DFT results

[HSE06-D3(BJ)//r²SCAN+rVV10 with a ωB97M-V cluster correction] bare α-quartz SiO2(0001) closed by siloxane bridges, etch step (*O)3SiF + HF(g) + HF(g) → (*O)2SiF2 + *OH + HF(g) (HF breaking the Si-O back bond, with a second HF as the proton's relay; once the site has reacted with 1 HF), A_cell = 1.44 nm² (remark: r2SCAN+rVV10 missed its lab check on barriers; a better way to the gas may need less): overall barrier (largest rise from any state to a later one, desorption included) = 0.90 eV
[rev-vdW-DF2] out-diffusion of fluorine at the (100) face of molybdenum, 1.3 F/nm², most stable site at 2.15–4.3 Å depth → most stable site at depth ≤ 2.15 Å (remark: not checked against measurements): overall barrier (without zero-point energy) = 0.30 eV, zero-point correction to the barrier = -0.02 eV, rate prefactor (300 °C) = 7.1e+12 s⁻¹
[r²SCAN+rVV10 on rescaled rev-vdW-DF2 geometries] N diffusion toward the bulk at the Si-terminated NbSi2(10-12) surface, weakest-bound N_ads of 10 per cell (9.8 atoms nm⁻²), starting in the first 2.15 Å below the surface and ending 2.15–4.3 Å below it, both at minimum-energy sites, coadsorbates staying on the surface (remark: not checked against measurements; the layer reconstructs the surface, and other reconstructions may be lower): overall barrier (without zero-point energy) = 2.01 eV
[r²SCAN+rVV10] β-Si3N4(0001) with 6.0 × 10^14 cm⁻² NH2 and 6.0 × 10^14 cm⁻² NH, etch step (*N)2(*NH)SiF + HF(g) + NH3(g) → (*N)(*NH)SiF2 + *NH + NH3(g) (HF breaking the Si-N back bond (to *N), with NH3 as the proton's relay), 1.50 nm² slab cell (remark: this method missed its lab check on barriers; a better way to the gas may need less; a higher saddle may lie on the way; the saddle covers only a later part of the step): overall barrier (largest rise from any state to a later one, desorption included) = 1.26 eV
[RPBE on rescaled rev-vdW-DF2 geometries] O out-diffusion at the Si-terminated C49-TiSi2(021) surface, axes a < c < b, the most weakly bound atom of an adsorbed layer of 4.9 O atoms/nm² (4 per cell), with the others left on the surface, from its most stable site 2.37 to 4.73 Å deep to that up to 2.37 Å deep (remark: not checked against measurements; the real surface would probably be partly covered by its own adatoms): overall barrier (without zero-point energy) = 0.57 eV
[r²SCAN+rVV10] AlN(10-10), with one F on each top Al and one H on each top N, etch step *Al + *NH2 + HCl(g) → *Al-Cl + NH3(g) (HCl turning NH2 into NH3; once the site has reacted with 1 HCl), 0.93 nm² cell (remark: not checked against measurements; a higher saddle may lie on the way; includes a rearrangement after desorption; includes the relief of any strain from the step before; the saddle covers only a later part of the step): overall barrier (largest rise from any state to a later one, desorption included) = 2.33 eV
[rev-vdW-DF2//r²SCAN+rVV10] hydroxylated m-HfO2(-111) with 2.3 terminal and 2.3 bridging OH per nm², reaction O-H* + BBr3 → O-BBr2* + HBr (first ligand exchange), A_cell = 1.31 nm² (remark: r2SCAN+rVV10 missed its lab check on barriers; a higher saddle may lie on the way; a lower path may exist; the path ends above the lowest product, and the step's own rise may be far lower; the products lie above the transition state; the saddle covers only a later part of the step): overall barrier (largest rise from any state to a later one, desorption included) = 1.53 eV
[HSE06-D3(BJ)//r²SCAN+rVV10] pristine GaAs(110), etch step *Ga + *AsH2 + HBr(g) → *Ga-Br + AsH3(g) (HBr turning AsH2 into AsH3; once the site has reacted with 2 HBr), A_cell = 1.35 nm² (remark: not checked against measurements; a better way to the gas may need less; the barrier may be largely the molecule's release from another site): overall barrier (largest rise from any state to a later one, desorption included) = 1.22 eV
[rev-vdW-DF2//r²SCAN+rVV10] fluorinated hexagonal wurtzite (P6_3mc) ZnO(10-10) with 11.9 F/nm², ligand transfer F* + AlCl(CH3)2 → CH3* + AlFCl(CH3), which hands CH3 to a top Zn atom (originally bonded to 4 F and 1 O), 1.34 nm² slab cell (remark: r2SCAN+rVV10 missed its lab check on barriers; a higher saddle may lie on the way; a lower path may exist; a more strongly bound state lies off this path; the surface is metastable, as it has a lower form): overall barrier (largest rise from any state to a later one, desorption included) = 1.58 eV
[RPBE//r²SCAN+rVV10] alpha-AlF3(11-20), ligand transfer F* + SiHCl(CH3)2 → Cl* + SiHF(CH3)2, which hands Cl to a top Al atom (originally bonded to 5 F), 1.39 nm² slab cell (remark: r2SCAN+rVV10 missed its lab check on barriers; a lower path may exist; a more strongly bound state lies off this path; the ligand ends on another atom): overall barrier (largest rise from any state to a later one, desorption included) = 0.84 eV
[HSE06-D3(BJ)//r²SCAN+rVV10] OH-covered bixbyite In2O3(111), bridging OH site density 3.4 per nm², reaction O-H* + Sn(tBu)(NMe2)3 → O-Sn(tBu)(NMe2)2* + HNMe2 (first ligand exchange), in-plane supercell area 1.78 nm² (remark: r2SCAN+rVV10 missed its lab check on barriers; the path ends above the lowest product, and the step's own rise may be far lower): overall barrier (largest rise from any state to a later one, desorption included) = 0.69 eV
[BEEF-vdW on rescaled rev-vdW-DF2 geometries] out-diffusion of oxygen at the stepped (10-15) surface of ruthenium, adsorbed oxygen at 14.8 atoms per nm² (15 per cell), only the most loosely bound atom below the surface, moving from its most favorable site between 2.15 and 4.3 Å deep to the most favorable one at most 2.15 Å deep (remark: not checked against measurements): overall barrier (without zero-point energy) = 1.34 eV
[RPBE//r²SCAN+rVV10] F-terminated β-Ga2O3(010) (11.6 F/nm²), ligand transfer F* + SiBr4 → Br* + SiFBr3, which hands Br to a top Ga atom (originally bonded to 3 F and 2 O), 1.37 nm² slab cell (remark: r2SCAN+rVV10 missed its lab check on barriers; a more strongly bound state lies off this path; the saddle covers only part of the step; the surface is metastable, as it has a lower form): overall barrier (largest rise from any state to a later one, desorption included) = 1.32 eV
[HSE06-D3(BJ)//r²SCAN+rVV10] rutile-type TiO2(110) fluorinated to 5.2 terminal F and 5.2 bridging F per square nanometer, etch step *TiF + *O + HF(g) + H2O(g) → *TiF-F + *O-H + H2O(g) (HF splitting its H-F bond over TiF and O, with H2O as the proton's relay), 1.15 nm² slab cell (remark: not checked against measurements; a better way to the gas may need less; a higher saddle may lie on the way; sensitive to the slab's thickness; the saddle covers only a later part of the step; the surface is metastable, as it has a lower form): overall barrier (largest rise from any state to a later one, desorption included) = 1.65 eV
[RPBE//r²SCAN+rVV10] fluorinated α-Al2O3(0001) with 10.2 F/nm², ligand transfer F* + Al(CH3)3 → CH3* + AlF(CH3)2, which hands CH3 to a top Al atom (originally bonded to 2 O and 2 F; already with 1 CH3 in place of as many F), 1.37 nm² slab cell (remark: r2SCAN+rVV10 missed its lab check on barriers; a higher saddle may lie on the way; a lower path may exist; a more strongly bound state lies off this path; the ligand ends on another atom; the saddle may be that of another motion; the starting surface has a lower form): overall barrier (largest rise from any state to a later one, desorption included) = 1.18 eV
[RPBE on rescaled rev-vdW-DF2 geometries] B penetration into TiSi(210) (Si/Ti termination), axes b < c < a, 1.0 B atoms/nm², from its most stable site up to 2.15 Å deep to that 2.15 to 4.3 Å deep (remark: not checked against measurements; run without spin, though it may be magnetic; a host atom moved far off its site): overall barrier (without zero-point energy) = 2.75 eV